1. GeO₂ (germanium(IV) oxide) (I4₁/amd): AFQMC cohesive energy Ec 4.968 eV per atom; vs observed: GeO2 (tetragonal, P42/mnm): cohesive energy = 4.9919 eV per atom (0 K)
2. Au1 Ga1 Zr1 (P6₃mc): LDA volume per atom 17.7 A^3/atom
3. Nb3CuAu2Zn6 (Cmmm), -2.4% uniaxial strain along [010]: HISS+SOC (remark: doubtful) total energy per atom referenced to zero strain 2.738 meV/atom
4. KNa2AsO4 (I-42m): r²SCAN electron effective mass m* 0.46 m0
5. C4 Nb1 Ti3 (Cmmm): PBEsol heat of formation -0.88 eV per atom
6. C1 Pd2 V2 (R3̄m): PBEsol (remark: without LO-TO splitting) top zone-centre optical mode 751 cm⁻¹
7. C6 Mo1 Nb2 Ta1 Ti2 (C2): r²SCAN shortest center-to-vertex distance in the Ti coordination polyhedron 2.175 angstrom, maximum distance from Ti to its first-shell neighbors 2.211 angstrom
8. Mg2PbGeP2As2 (C2): r²SCAN average distance d_avg from Ge to the 4 nearest atoms 2.387 angstrom, average distance d_avg from Pb to the 4 nearest atoms 2.664 angstrom
9. Ge2 La1 Pd1 Si1 (I4mm): r²SCAN electronic density of states near the Fermi level (within about 0.2 eV) 0.244 states/eV per atom, unscreened plasma energy averaged over polarisation directions 4.910 eV, ab-plane unscreened plasma frequency 5.639 eV, c-axis Drude plasma frequency 2.957 eV, orientation-averaged ρλ product 18.75 10⁻¹⁶ Ω m², basal-plane ρλ 14.62 10⁻¹⁶ Ω m²
10. Hf1 Mn1 Ni1 Ti1 (P4mm): vdW-DF-cx electronic density of states near the Fermi level (within about 0.2 eV) 0.751 states/eV per atom, mean magnitude of the group velocity on the Fermi surface 3.273 10⁵ m/s
11. Ni5 Sc1 (F4̄3m), -0.8% (111) biaxial strain: r²SCAN cell length a 6.590 angstrom, calculated density 7.857 g/cc, mean distance to the closest neighbouring atom 2.444 angstrom, shortest center-to-vertex distance in the Sc coordination polyhedron 2.721 angstrom, maximum distance from Sc to its first-shell neighbors 2.877 angstrom, strain component in the direction normal to (111) 0.626 %
12. La₂Hf₂O₇ (LHO) (C2/m): r²SCAN (remark: without LO-TO splitting) top zone-centre optical mode 798 cm⁻¹; vs observed: La2Hf2O7 (pyrochlore, Fd-3m): highest zone-centre phonon = 755 cm⁻¹ (powder, highest Raman-active mode, F2g, Raman spectroscopy)
13. As1 P7 (P1): rVV10 volume per atom 21.0 A^3/atom
14. Ge1 P1 Sr1 (P4/nmm): vdW-DF-cx electronic density of states near the Fermi level (within about 0.2 eV) 0.293 states/eV per atom
15. Al1 Co1 Ti1 (I4mm): HISS elastic constant C13 120.4 GPa, elastic constant C33 238.0 GPa, elastic constant C44 95.35 GPa, Hill-averaged Poisson ratio 0.263, polycrystalline longitudinal elastic wave velocity vl 7.183 km/s, isotropic aggregate VS 4.076 km/s
16. rock-salt zirconium(II) oxide (Fm3̄m): LDA electronic density of states near the Fermi level (within about 0.4 eV) 0.485 states/eV per atom, maximum phonon frequency at Γ (simulation cell) 427.9 cm⁻¹
17. La₂Se₃ (dilanthanum triselenide) (P3̄m1): r²SCAN (remark: without LO-TO splitting) top zone-centre optical mode 174 cm⁻¹
18. As1 B1 Ga1 N1 (P3m1): r²SCAN maximum phonon frequency at Γ (simulation cell) 861.3 cm⁻¹
19. Fe5 Ga1 (Cmmm), -0.8% (001) biaxial strain: PBEsol frequency of the lowest Γ-point optical mode (negative values denote imaginary frequencies) 107.5 cm⁻¹
20. Ga1 Mg1 Rh2 (Fm3̄m): r²SCAN electronic density of states near the Fermi level (within about 0.2 eV) 0.274 states/eV per atom, mean magnitude of the group velocity on the Fermi surface 8.256 10⁵ m/s, polycrystalline shear modulus in the Voigt-Reuss-Hill approximation 93.48 GPa, E_VRH 238.2 GPa, elastic constant C11 288.9 GPa, elastic constant C12 119.4 GPa
21. Ag2 Ba1 Ge1 S1 Se3 (P1), -1% uniaxial deformation along [100]: HSE06 frequency of the lowest Γ-point optical mode (negative values denote imaginary frequencies) 28.47 cm⁻¹
22. Ga4PAsSb2 (P-4m2): SevenNet-l3i5 (machine-learned potential) frequency of the lowest Γ-point optical mode (negative values denote imaginary frequencies) 55.12 cm⁻¹
23. Al1 In3 N3 Sb1 (P3m1), keeping the In₃AlN₃As lattice: r²SCAN electronic density of states near the Fermi level (within about 0.2 eV) 0.113 states/eV per atom
24. Ag1 Cs1 Po1 (P4/nmm): SOGGA (remark: doubtful: the gap is so narrow that the bands may be inverted) mh* (harmonic average over directions) 0.363 m0